r²SCAN+rVV10 predicts that hexagonal LiGaGe (P6₃mc) has an energy of formation of -0.32 eV per atom. DFT-r2SCAN predicts that Pt at infinite dilution in monoclinic La₂₈Pd₁₁Pt (Cm) has a heat of solution of the dopant of -2.82 eV, a heat of solution of the dopant at saturation of 0.00 eV, a change of volume by one atom of the dopant of -0.3 Å³ and a binding energy of the dopant with a vacancy of -0.10 eV. r²SCAN+rVV10 gives interstitial Ni in wurtzite InP (P63mc) a binding energy of one added Ni atom of -1.28 eV, a volume that one added Ni atom takes up of 2.4 Å³ and a change of the cell's net moment with one Ni atom added of 0.00 μB. r²SCAN+rVV10 predicts that trigonal ordered HgSe₀.₂S₀.₈ (P3m1) has a volume of 26.3 Å³ per atom. DD-r²SCANH with spin-orbit coupling predicts that cubic Ag₃Ge₅P₆ (I-43m) has a computed band gap of 0.90 eV. In experiments on Ag3Ge5P6 (I-43m), the band gap is 0.76 eV (single crystal, p-type). r²SCAN+rVV10 gives TlPt2S3 (P-3m1) an energy of formation of -0.54 eV per atom. DFT-r2SCAN predicts that cubic ZrNbCo₄ (F-43m) has a density of 8.64 g/cm³, an energy above competing phases of 83 meV/atom, a cohesive energy of 5.27 eV/atom and a states at Fermi level of 0.95 per eV per atom. DFT-r2SCAN predicts that a (0001) slab of hexagonal TiPtAl (P6₃/mmc) has a surface energy of 1.58 J/m². r²SCANh predicts that triclinic Sr₂₄W₇AsO₄₈ (P-1) (remark: the magnetic order is undecided) has a largest atomic moment of 0.24 μB and a magnetisation of 0.01 T. DFT-r2SCAN gives orthorhombic ZrBi (Cmcm) a density of 9.82 g/cm³, an energy above competing phases of -50 meV/atom, a cohesive energy of 4.45 eV/atom and a states at Fermi level of 0.63 per eV per atom. r²SCAN+D4 predicts that monoclinic WTeSe (C2/m) has a density of 8.95 g/cm³, an energy above competing phases of 15 meV/atom and a states at Fermi level of 0.23 per eV per atom. DFT-r2SCAN gives monoclinic Mg₁₆Cr₇N₂₄Te (Pm) a density of 3.52 g/cm³, an energy above competing phases of 75 meV/atom and a cohesive energy of 4.29 eV/atom. DFT-PBEsol gives KPbVO4 (Pnma) an energy of formation of -2.07 eV per atom. DFT-r2SCAN gives Hf2AgN (P63/mmc) a shear modulus of 65 GPa and a Young's modulus of 171 GPa. DFT-r2SCAN gives orthorhombic HfVSi (Pnma) (remark: the magnetic order is undecided) a largest atomic moment of 0.27 μB, a magnetisation of 0.00 T, a size of the spin polarisation at Fermi level of 0.00 % and a lead of parallel spins over the best other order of 0.0 meV per magnetic atom. DFT-r2SCAN predicts that TaGe (Pnma) has a mean energy of a set of vacancies of 0.56 eV.